Relaxed structures from a DFT study of an ordered alloy with Rh on 1 of 16 W sites in W (Im-3m); neutral W15Rh cell of symmetry Pm-3m, in tension along [100]

They can include metastable forms, forms that only their symmetry keeps from distorting, and reference structures, such as a clean host or a free molecule. Many lattices were held, and may come from another functional.

The crystal with its guest (W15Rh), relaxed in r2SCAN with the lattice free:
{"group": "Pm-3m", "cell": {"a": 6.32}, "sites": [["Rh", "1a", 0, 0, 0], ["W", "1b", 0.5, 0.5, 0.5], ["W", "3c", 0, 0.5, 0.5], ["W", "3d", 0, 0, 0.5], ["W", "8g", 0.2515, 0.2515, 0.2515]]}

The crystal with its guest (W15Rh), relaxed in r2SCAN with its tensile strain held at 1% and its other strains free:
{"group": "P4/mmm", "cell": {"a": 6.302, "c": 6.383}, "sites": [["Rh", "1a", 0, 0, 0], ["W", "1b", 0, 0, 0.5], ["W", "1c", 0.5, 0.5, 0], ["W", "1d", 0.5, 0.5, 0.5], ["W", "2e", 0, 0.5, 0.5], ["W", "2f", 0, 0.5, 0], ["W", "8r", 0.2515, 0.2515, 0.2517]]}

The crystal with its guest (W15Rh), relaxed in r2SCAN with its tensile strain held at 2.5% and its other strains free:
{"group": "P4/mmm", "cell": {"a": 6.274, "c": 6.478}, "sites": [["Rh", "1a", 0, 0, 0], ["W", "1b", 0, 0, 0.5], ["W", "1c", 0.5, 0.5, 0], ["W", "1d", 0.5, 0.5, 0.5], ["W", "2e", 0, 0.5, 0.5], ["W", "2f", 0, 0.5, 0], ["W", "8r", 0.2514, 0.2514, 0.2519]]}

The crystal with its guest (W15Rh), relaxed in r2SCAN with its tensile strain held at 5% and its other strains free:
{"group": "P4/mmm", "cell": {"a": 6.228, "c": 6.636}, "sites": [["Rh", "1a", 0, 0, 0], ["W", "1b", 0, 0, 0.5], ["W", "1c", 0.5, 0.5, 0], ["W", "1d", 0.5, 0.5, 0.5], ["W", "2e", 0, 0.5, 0.5], ["W", "2f", 0, 0.5, 0], ["W", "8r", 0.2511, 0.2511, 0.2523]]}

The crystal with its guest (W15Rh), relaxed in r2SCAN with its tensile strain held at 7.5% and its other strains free:
{"group": "P4/mmm", "cell": {"a": 6.181, "c": 6.794}, "sites": [["Rh", "1a", 0, 0, 0], ["W", "1b", 0, 0, 0.5], ["W", "1c", 0.5, 0.5, 0], ["W", "1d", 0.5, 0.5, 0.5], ["W", "2e", 0, 0.5, 0.5], ["W", "2f", 0, 0.5, 0], ["W", "8r", 0.2507, 0.2507, 0.2528]]}

The crystal with its guest (W15Rh), relaxed in r2SCAN with its tensile strain held at 10% and its other strains free:
{"group": "P4/mmm", "cell": {"a": 6.13, "c": 6.952}, "sites": [["Rh", "1a", 0, 0, 0], ["W", "1b", 0, 0, 0.5], ["W", "1c", 0.5, 0.5, 0], ["W", "1d", 0.5, 0.5, 0.5], ["W", "2e", 0, 0.5, 0.5], ["W", "2f", 0, 0.5, 0], ["W", "8r", 0.2502, 0.2502, 0.2538]]}

The crystal with its guest (W15Rh), relaxed in r2SCAN with its tensile strain held at 12.5% and its other strains free:
{"group": "P4/mmm", "cell": {"a": 6.075, "c": 7.11}, "sites": [["Rh", "1a", 0, 0, 0], ["W", "1b", 0, 0, 0.5], ["W", "1c", 0.5, 0.5, 0], ["W", "1d", 0.5, 0.5, 0.5], ["W", "2e", 0, 0.5, 0.5], ["W", "2f", 0, 0.5, 0], ["W", "8r", 0.2496, 0.2496, 0.2551]]}

The crystal with its guest (W15Rh), relaxed in r2SCAN with its tensile strain held at 15% and its other strains free:
{"group": "P4/mmm", "cell": {"a": 6.016, "c": 7.268}, "sites": [["Rh", "1a", 0, 0, 0], ["W", "1b", 0, 0, 0.5], ["W", "1c", 0.5, 0.5, 0], ["W", "1d", 0.5, 0.5, 0.5], ["W", "2e", 0, 0.5, 0.5], ["W", "2f", 0, 0.5, 0], ["W", "8r", 0.2491, 0.2491, 0.2546]]}

The crystal with its guest (W15Rh), relaxed in r2SCAN with its tensile strain held at 17.5% and its other strains free:
{"group": "P4/mmm", "cell": {"a": 5.944, "c": 7.426}, "sites": [["Rh", "1a", 0, 0, 0], ["W", "1b", 0, 0, 0.5], ["W", "1c", 0.5, 0.5, 0], ["W", "1d", 0.5, 0.5, 0.5], ["W", "2e", 0, 0.5, 0.5], ["W", "2f", 0, 0.5, 0], ["W", "8r", 0.2489, 0.2489, 0.2505]]}

The crystal with its guest (W15Rh), relaxed in r2SCAN with its tensile strain held at 16.25% and its other strains free:
{"group": "P4/mmm", "cell": {"a": 5.982, "c": 7.347}, "sites": [["Rh", "1a", 0, 0, 0], ["W", "1b", 0, 0, 0.5], ["W", "1c", 0.5, 0.5, 0], ["W", "1d", 0.5, 0.5, 0.5], ["W", "2e", 0, 0.5, 0.5], ["W", "2f", 0, 0.5, 0], ["W", "8r", 0.249, 0.249, 0.2528]]}

The crystal with its guest (W15Rh), relaxed in r2SCAN with its tensile strain held at 13.89% and its other strains free:
{"group": "P4/mmm", "cell": {"a": 6.042, "c": 7.198}, "sites": [["Rh", "1a", 0, 0, 0], ["W", "1b", 0, 0, 0.5], ["W", "1c", 0.5, 0.5, 0], ["W", "1d", 0.5, 0.5, 0.5], ["W", "2e", 0, 0.5, 0.5], ["W", "2f", 0, 0.5, 0], ["W", "8r", 0.2493, 0.2493, 0.2547]]}

The crystal with its guest (W15Rh), relaxed in PBEsol with the lattice free:
{"group": "Pm-3m", "cell": {"a": 6.294}, "sites": [["Rh", "1a", 0, 0, 0], ["W", "1b", 0.5, 0.5, 0.5], ["W", "3c", 0, 0.5, 0.5], ["W", "3d", 0, 0, 0.5], ["W", "8g", 0.2517, 0.2517, 0.2517]]}

The crystal with its guest (W15Rh), relaxed in PBEsol with its tensile strain held at 1% and its other strains free:
{"group": "P4/mmm", "cell": {"a": 6.275, "c": 6.357}, "sites": [["Rh", "1a", 0, 0, 0], ["W", "1b", 0, 0, 0.5], ["W", "1c", 0.5, 0.5, 0], ["W", "1d", 0.5, 0.5, 0.5], ["W", "2e", 0, 0.5, 0.5], ["W", "2f", 0, 0.5, 0], ["W", "8r", 0.2516, 0.2516, 0.2518]]}

The crystal with its guest (W15Rh), relaxed in PBEsol with its tensile strain held at 2.5% and its other strains free:
{"group": "P4/mmm", "cell": {"a": 6.246, "c": 6.452}, "sites": [["Rh", "1a", 0, 0, 0], ["W", "1b", 0, 0, 0.5], ["W", "1c", 0.5, 0.5, 0], ["W", "1d", 0.5, 0.5, 0.5], ["W", "2e", 0, 0.5, 0.5], ["W", "2f", 0, 0.5, 0], ["W", "8r", 0.2515, 0.2515, 0.2521]]}

The crystal with its guest (W15Rh), relaxed in PBEsol with its tensile strain held at 5% and its other strains free:
{"group": "P4/mmm", "cell": {"a": 6.198, "c": 6.609}, "sites": [["Rh", "1a", 0, 0, 0], ["W", "1b", 0, 0, 0.5], ["W", "1c", 0.5, 0.5, 0], ["W", "1d", 0.5, 0.5, 0.5], ["W", "2e", 0, 0.5, 0.5], ["W", "2f", 0, 0.5, 0], ["W", "8r", 0.2512, 0.2512, 0.2524]]}

The crystal with its guest (W15Rh), relaxed in PBEsol with its tensile strain held at 7.5% and its other strains free:
{"group": "P4/mmm", "cell": {"a": 6.15, "c": 6.766}, "sites": [["Rh", "1a", 0, 0, 0], ["W", "1b", 0, 0, 0.5], ["W", "1c", 0.5, 0.5, 0], ["W", "1d", 0.5, 0.5, 0.5], ["W", "2e", 0, 0.5, 0.5], ["W", "2f", 0, 0.5, 0], ["W", "8r", 0.2507, 0.2507, 0.2531]]}

The crystal with its guest (W15Rh), relaxed in PBEsol with its tensile strain held at 10% and its other strains free:
{"group": "P4/mmm", "cell": {"a": 6.098, "c": 6.924}, "sites": [["Rh", "1a", 0, 0, 0], ["W", "1b", 0, 0, 0.5], ["W", "1c", 0.5, 0.5, 0], ["W", "1d", 0.5, 0.5, 0.5], ["W", "2e", 0, 0.5, 0.5], ["W", "2f", 0, 0.5, 0], ["W", "8r", 0.2501, 0.2501, 0.254]]}

The crystal with its guest (W15Rh), relaxed in PBEsol with its tensile strain held at 15% and its other strains free:
{"group": "P4/mmm", "cell": {"a": 5.973, "c": 7.238}, "sites": [["Rh", "1a", 0, 0, 0], ["W", "1b", 0, 0, 0.5], ["W", "1c", 0.5, 0.5, 0], ["W", "1d", 0.5, 0.5, 0.5], ["W", "2e", 0, 0.5, 0.5], ["W", "2f", 0, 0.5, 0], ["W", "8r", 0.2492, 0.2492, 0.2521]]}

The crystal with its guest (W15Rh), relaxed in PBEsol with its tensile strain held at 13.75% and its other strains free:
{"group": "P4/mmm", "cell": {"a": 6.006, "c": 7.16}, "sites": [["Rh", "1a", 0, 0, 0], ["W", "1b", 0, 0, 0.5], ["W", "1c", 0.5, 0.5, 0], ["W", "1d", 0.5, 0.5, 0.5], ["W", "2e", 0, 0.5, 0.5], ["W", "2f", 0, 0.5, 0], ["W", "8r", 0.2492, 0.2492, 0.2537]]}

The crystal with its guest (W15Rh), relaxed in PBEsol with its tensile strain held at 12.5% and its other strains free:
{"group": "P4/mmm", "cell": {"a": 6.038, "c": 7.081}, "sites": [["Rh", "1a", 0, 0, 0], ["W", "1b", 0, 0, 0.5], ["W", "1c", 0.5, 0.5, 0], ["W", "1d", 0.5, 0.5, 0.5], ["W", "2e", 0, 0.5, 0.5], ["W", "2f", 0, 0.5, 0], ["W", "8r", 0.2495, 0.2495, 0.254]]}

The crystal with its guest (W15Rh), relaxed in RPBE with the lattice free:
{"group": "Pm-3m", "cell": {"a": 6.38}, "sites": [["Rh", "1a", 0, 0, 0], ["W", "1b", 0.5, 0.5, 0.5], ["W", "3c", 0, 0.5, 0.5], ["W", "3d", 0, 0, 0.5], ["W", "8g", 0.2517, 0.2517, 0.2517]]}

The crystal with its guest (W15Rh), relaxed in RPBE with its tensile strain held at 1% and its other strains free:
{"group": "P4/mmm", "cell": {"a": 6.361, "c": 6.444}, "sites": [["Rh", "1a", 0, 0, 0], ["W", "1b", 0, 0, 0.5], ["W", "1c", 0.5, 0.5, 0], ["W", "1d", 0.5, 0.5, 0.5], ["W", "2e", 0, 0.5, 0.5], ["W", "2f", 0, 0.5, 0], ["W", "8r", 0.2516, 0.2516, 0.2519]]}

The crystal with its guest (W15Rh), relaxed in RPBE with its tensile strain held at 2.5% and its other strains free:
{"group": "P4/mmm", "cell": {"a": 6.332, "c": 6.54}, "sites": [["Rh", "1a", 0, 0, 0], ["W", "1b", 0, 0, 0.5], ["W", "1c", 0.5, 0.5, 0], ["W", "1d", 0.5, 0.5, 0.5], ["W", "2e", 0, 0.5, 0.5], ["W", "2f", 0, 0.5, 0], ["W", "8r", 0.2515, 0.2515, 0.2521]]}

The crystal with its guest (W15Rh), relaxed in RPBE with its tensile strain held at 5% and its other strains free:
{"group": "P4/mmm", "cell": {"a": 6.285, "c": 6.699}, "sites": [["Rh", "1a", 0, 0, 0], ["W", "1b", 0, 0, 0.5], ["W", "1c", 0.5, 0.5, 0], ["W", "1d", 0.5, 0.5, 0.5], ["W", "2e", 0, 0.5, 0.5], ["W", "2f", 0, 0.5, 0], ["W", "8r", 0.2512, 0.2512, 0.2526]]}

The crystal with its guest (W15Rh), relaxed in RPBE with its tensile strain held at 7.5% and its other strains free:
{"group": "P4/mmm", "cell": {"a": 6.235, "c": 6.859}, "sites": [["Rh", "1a", 0, 0, 0], ["W", "1b", 0, 0, 0.5], ["W", "1c", 0.5, 0.5, 0], ["W", "1d", 0.5, 0.5, 0.5], ["W", "2e", 0, 0.5, 0.5], ["W", "2f", 0, 0.5, 0], ["W", "8r", 0.2507, 0.2507, 0.2532]]}

The crystal with its guest (W15Rh), relaxed in RPBE with its tensile strain held at 10% and its other strains free:
{"group": "P4/mmm", "cell": {"a": 6.182, "c": 7.018}, "sites": [["Rh", "1a", 0, 0, 0], ["W", "1b", 0, 0, 0.5], ["W", "1c", 0.5, 0.5, 0], ["W", "1d", 0.5, 0.5, 0.5], ["W", "2e", 0, 0.5, 0.5], ["W", "2f", 0, 0.5, 0], ["W", "8r", 0.2502, 0.2502, 0.2543]]}

The crystal with its guest (W15Rh), relaxed in RPBE with its tensile strain held at 15% and its other strains free:
{"group": "P4/mmm", "cell": {"a": 6.062, "c": 7.337}, "sites": [["Rh", "1a", 0, 0, 0], ["W", "1b", 0, 0, 0.5], ["W", "1c", 0.5, 0.5, 0], ["W", "1d", 0.5, 0.5, 0.5], ["W", "2e", 0, 0.5, 0.5], ["W", "2f", 0, 0.5, 0], ["W", "8r", 0.2491, 0.2491, 0.254]]}

The crystal with its guest (W15Rh), relaxed in RPBE with its tensile strain held at 12.5% and its other strains free:
{"group": "P4/mmm", "cell": {"a": 6.124, "c": 7.178}, "sites": [["Rh", "1a", 0, 0, 0], ["W", "1b", 0, 0, 0.5], ["W", "1c", 0.5, 0.5, 0], ["W", "1d", 0.5, 0.5, 0.5], ["W", "2e", 0, 0.5, 0.5], ["W", "2f", 0, 0.5, 0], ["W", "8r", 0.2496, 0.2496, 0.2549]]}
